First-principles data

Q: What does PBE give for Sr₄Bi₃ (I4̄3d) (+2.4% shear strain between [110] and [001])?
A: The mean nearest-neighbor separation is 3.407 Å, the shortest Bi–neighbor distance in the first coordination shell is 3.404 Å and the longest Bi bond length in the first coordination shell is 3.705 Å.